Formula  Space group  Method  Result
Ba3Tb2IrO9  P-3m1  r2SCAN meta-GGA  Ir-site V<sub>zz</sub> 1.40 ×10²¹ V/m²; Ir quadrupolar asymmetry parameter η<sub>Q</sub> 0.22; absolute value of eQV_zz/h at the iridium nucleus 27.5 MHz; highest Ir NQR frequency 13.9 MHz
monoclinic La<sub>6</sub>RuIr<sub>2</sub>  P2<sub>1</sub>/c  r2SCAN meta-GGA  Ir-site V<sub>zz</sub> -21.6 ×10²¹ V/m²; Ir quadrupolar asymmetry parameter η<sub>Q</sub> 0.18
orthorhombic Ag<sub>3</sub>Au<sub>2</sub>Sn  Fddd  r2SCAN meta-GGA  Au-site V<sub>zz</sub> 3.77 ×10²¹ V/m²; Au quadrupolar asymmetry parameter η<sub>Q</sub> 0.73; absolute value of eQV_zz/h at the gold nucleus 49.9 MHz; highest Au NQR frequency 27.1 MHz
hexagonal Ca<sub>2</sub>PtZn<sub>3</sub>  P6<sub>3</sub>/mmc  r2SCAN meta-GGA  Pt-site V<sub>zz</sub> -17.7 ×10²¹ V/m²; Pt quadrupolar asymmetry parameter η<sub>Q</sub> 0.00